* LuBr2 (space group #225): DFT-PBEsol average DOS within approximately ±0.2 eV of the Fermi level 0.846 states/eV per atom, mean Fermi speed 3.749 10⁵ m/s, unscreened plasma energy averaged over polarisation directions 3.912 eV, direction-averaged ρλ 14.57 10⁻¹⁶ Ω m²
* ThSbS (space group #129): AM05 volume per atom 24.1 Å³ per atom
* SnMoS4 (space group P-6m2), +1.5% biaxial strain in the (0001) plane: r2SCAN+rVV10 E(ε) − E(0) 6.616 meV per atom, half-trace of the in-plane stress tensor (compression negative) 3.483 GPa
* Ti2TaVS8 (space group #35): DFT-PBEsol net magnetic moment μ 0.09 μB/atom